Simulation summary

[BLYP] Ag₃Pd [Pmmn], (1 0 0) surface, 11.6 Å thick layer: surface energy σ = 0.6 J/m²
[r2SCAN] Ca3Cu2Al7 [C2/m], (100) surface, 13.5 Å film: work function = 3.6 eV
[PBEsol] Ni₄S, slab cut parallel to the (001) plane, ca. 10 Å thick, outermost nickel exchanged for manganese: near-Fermi-level density of states (DOS, window half-width ≈ 0.2 eV) = 0.784 states/eV per atom, spin polarization around the Fermi energy = -8.69 %, largest local magnetic moment (spin contribution) = 3.475 μB
[HSE06] CrNbPt₆ [P4/mmm], Fe incorporated on the Cr sublattice, site fraction 1/4 (remark: doubtful: it includes the strain energy of another functional's geometry): substitution energy = -0.1 eV
[HSE06] Li₃Nb₄O₁₂Sr [Im-3]: near-Fermi-level density of states (DOS, window half-width ≈ 0.4 eV) = 0.131 states/eV per atom
[PET-OMat-S+D3(BJ) (machine-learned potential)] CaTiIrGa [F-43m]: V/N = 16 Å3/atom
[r2SCAN] BaMg2AgGa [I4mm]: unit-cell parameter a = 4.757 Å, c lattice constant = 11.61 Å
[optB88-vdW] N₂ScY [P2/m], P incorporated on the N sublattice (site 2 of 4), site fraction 1/12 (remark: doubtful: it includes the strain energy of another functional's geometry): substitution energy = 2.6 eV
[TASK] ordered AuBr₀.₅I₀.₅ [P4₂cm], nanosheet, 2 monolayers: theoretical direct gap E_g,dir = 2.193 eV
[PBEsol+DMFT] Au₇Mn [I4/mmm], neutral Mn vacancy, supercell size: 32 atoms: max. long-lived d moment (PM state) = 3.959 μB, largest equal-time local magnetic moment of any d shell = 4.026 μB
[WC] MnO₆WZn₂ [R3], neutral F interstitial, vs. pure elements, 40 atoms/cell (remark: not the ground state; doubtful: it includes the strain energy of another functional's geometry): formation energy = -1.6 eV
[HSE06] Ba3SnO [Imma], neutral Ba vacancy (13-fold site), 30-atom cell: theoretical energy separation between the highest filled and lowest empty states = 0.000 eV